{"formula": "Ca₃CdO₄ (calcium cadmium oxide)", "sg": "No. 44", "xc": "Boltzmann equation in r²SCAN", "share of the lattice thermal conductivity that is tunnelling between modes at 300 K by the Boltzmann equation in r2SCAN [%]": 2.00, "ratio of the best direction's lattice thermal conductivity to the worst's at 300 K by the Boltzmann equation in r2SCAN": 2.11, "lattice thermal conductivity in its worst direction at 300 K by the Boltzmann equation in r2SCAN [W/(m K)]": 8.79, "mean width of the phonons, as a share of their frequency, in r2SCAN at 300 K [%]": 1.7, "mean lattice thermal conductivity at 300 K by the Boltzmann equation in r2SCAN [W/(m K)]": 12.95}
{"formula": "Rh-Be compound RhBe", "sg": "No. 221", "case": "(310) facet", "xc": "r²SCAN", "work function [eV]": 4.45}
{"formula": "(107)-oriented ZnCu₂Sr₂O₂S₂ surface", "sg": "No. 139", "xc": "r²SCAN", "surface energy [J/m²]": 0.80}
{"formula": "monoclinic Cu₂GeS₃", "xc": "r²SCAN", "electronic permittivity by r2SCAN": 10.66}
{"formula": "AgBaSeF", "sg": "No. 129", "xc": "r²SCAN", "shear modulus [GPa]": 24, "Young's modulus [GPa]": 63}
{"formula": "Hf3CuN", "sg": "Cmcm", "xc": "r²SCAN", "volume [Å³ per atom]": 15.8}
{"formula": "Be₂PN₃", "sg": "No. 36", "xc": "Boltzmann equation in the hybrid HSE06", "share of the lattice thermal conductivity that is tunnelling between modes at 300 K by the Boltzmann equation in HSE06 [%]": 0.16, "ratio of the best direction's lattice thermal conductivity to the worst's at 300 K by the Boltzmann equation in HSE06": 1.40, "lattice thermal conductivity in its worst direction at 300 K by the Boltzmann equation in HSE06 [W/(m K)]": 102.76, "mean width of the phonons, as a share of their frequency, at 300 K by the Boltzmann equation in HSE06 [%]": 0.20, "mean lattice thermal conductivity in HSE06 at 300 K [W/(m K)]": 121.4}
{"formula": "Fe₂BaOS₂", "sg": "No. 59", "xc": "r²SCAN", "shear modulus [GPa]": 29, "Young's modulus [GPa]": 73}
{"formula": "CrB-type CaSi", "sg": "Cmcm", "xc": "r²SCAN", "shear modulus [GPa]": 42, "Young's modulus [GPa]": 101}
{"formula": "(201̄)-oriented Cd₂SO₆H₂ surface", "sg": "No. 15", "xc": "r²SCAN", "surface energy [J/m²]": 0.51}
{"formula": "Li-Ni-Zn compound LiNi₄Zn₈", "sg": "No. 139", "case": "(101) facet, no spin", "xc": "r²SCAN", "surface energy [J/m²]": 1.52}
{"formula": "(111)-oriented In₄AsP₃ surface", "sg": "No. 38", "xc": "r²SCAN", "surface energy [J/m²]": 0.83}
{"formula": "LaMg2P2", "sg": "P-3m1", "case": "(0001) surface", "xc": "r²SCAN", "work function [eV]": 2.23}
{"formula": "SbAsTe3", "sg": "R3m", "xc": "HSE06+D3", "magnetic moment [μB per atom]": 0.00}
{"formula": "Rb2HgGeTe4", "sg": "I-42m", "xc": "r²SCAN+rVV10", "shear modulus [GPa]": 11, "Young's modulus [GPa]": 28}
{"formula": "WB₄ (tungsten boride)", "sg": "No. 194", "case": "(101̄1) facet", "xc": "r²SCAN", "work function [eV]": 5.11}